Computed values

Within r2SCAN with a full core hole, an O atom (neighbours Zn at 1.94 Å (which has 4 O), In at 2.07 Å (6 O), In at 2.18 Å (6 O), In at 2.34 Å (6 O); 3.59 Å from the defect) at an O vacancy (charge +2; the missing O was bonded to 2 Ga and 1 Zn; nearest metals Zn at 1.9 Å, Ga at 2.1 Å, Ga at 2.7 Å, In at 3.6 Å and Ga at 3.8 Å) in amorphous InGaZnO₄ (1 eV line broadening, absolute energy scale set by the measured peak of ZnO) (remark: not checked against measurements; a learned potential made the glass; includes a lasting rearrangement of the glass) is found to have an O K-edge absorption intensity at the top of peak 1 of 4 (as a cross section) of 0.99 Mb, an O K-edge absorption cross section at the 2nd of 4 peaks of 1.00 Mb, a photoabsorption cross-section σ at the 3rd of 4 O K-edge peaks of 0.69 Mb and an O K-edge XAS peak cross-section (peak 4 of 4) of 0.37 Mb.